First-principles data

| crystal | symmetry | functional | E_form [eV/atom] | observed |
|---|---|---|---|---|
| LaSbTeO6 | No. 182 | r2SCAN | -1.94 | - |
| Zr2Co4SnGe | R-3m | r2SCAN | -0.40 | - |
| PtIrMo | No. 62 | r2SCAN | -0.31 | - |
| SnMnCs2Cl6 | No. 225 | r²SCAN+U | -1.79 | - |
| MnOsO4 | P21/c | r2SCAN | -1.55 | - |
| ScLiK2F6 | No. 225 | PBE | -3.34 | - |
| WGdRa2O6 | No. 194 | HSE06 | -2.78 | - |
| OsFeV2 | No. 225 | r2SCAN | -0.24 | - |
| TiCrF6 | No. 74 | r²SCAN+U | -3.34 | - |
| IrFe2MnO8 | No. 44 | r2SCAN | -1.42 | - |
| Au2Cu3O6 | No. 5 | r2SCAN | -0.43 | - |
| Bi4Pt | No. 125 | r²SCAN+rVV10 | -0.07 | - |
| ordered K2.5Na0.5P | No. 59 | r²SCAN+rVV10 | -0.38 | - |
| Mg7LaNaAs6 | No. 146 | r2SCAN | -0.93 | - |
| Tm(OH)3 | P63/m | optB86b-vdW | -2.06 | - |
| AlB2-type yttrium diboride | No. 191 | PBE | -0.58 | - |
| L21 SnZrRu2 | - | r2SCAN | -0.65 | - |
| ordered In0.8Ga0.2P | No. 5 | r2SCAN | -0.40 | - |
| CsCd4As3 | R-3m | r2SCAN | -0.35 | - |
| IrZn | R-3m | r2SCAN | -0.20 | - |
| Cu3Sc3Sb4 | No. 220 | r²SCAN+rVV10 | -0.64 | - |
| CuSeO4 (copper selenate) | No. 63 | r2SCAN | -0.68 | CuSeO4 (phase not stated): formation enthalpy -480.33 kJ/mol (single crystal, 298 K, solution calorimetry) |
| RuSr3NaO6 | No. 167 | r2SCAN | -2.43 | - |
| BiLaO2I2 | No. 99 | r²SCAN+rVV10 | -2.08 | - |
| orthorhombic barium fluoride | No. 62 | PBE0 | -4.03 | BaF2 (Fm-3m): formation enthalpy -1207.1 kJ/mol (298 K) |
| Pt2MnAl | Fm-3m | r2SCAN | -0.86 | - |
| stannite Cu2MnSnSe4 | I-42m | r2SCAN | -0.49 | - |
| TiVMoMn | F-43m | PBE | -0.12 | - |
| inverse spinel CuFe2O4 | Imma | r²SCAN+rVV10 | -1.44 | CuFe2O4 (phase not stated): formation enthalpy -231.35 kcal/mol, or -1.4332 eV/atom (298 K) |
| Bi3AgS5 | No. 12 | PBE | -0.32 | formation enthalpy -323.4 kJ/mol (298 K, EMF) |
| Li3CrO4(OH) | R3m | r²SCAN+rVV10 | -2.00 | - |
| MnZnGe2N4 | No. 4 | r2SCAN | -0.36 | - |